Computed values

Pt2S3Se (space group P3m1), neutral Cu interstitial, 36-atom cell | HSE06+D3(BJ) | calculated widest gap near the Fermi level: 0.385 eV | calculated gap between filled and empty levels: 0.000 eV
NiPd, (11-20) surface slab, about 8 Å thick, with platinum in place of the outermost palladium | DFT-PBEsol | work function: 5.18 eV